First-principles data

Hf2SiC (P6_3/mmc) by r²SCAN => D_calc 10.67 g/cm^3, energy above the convex hull of competing phases 126 meV/atom, cohesive energy 7.10 eV atom⁻¹, D(E_F) 0.34 per eV per atom
Ga10As13I3 (Pm-3) by r²SCAN => magnetic moment per atom 0.00 μ_B/atom
silver indium gallium sulfide (Ag2In7Ga3S16) (R3m) by r²SCAN => D_calc 4.72 g/cm^3, cohesive energy 3.48 eV atom⁻¹
aluminum oxide (Al13O20) (C2/m) by r²SCAN => shear modulus μ 106 GPa, E 268 GPa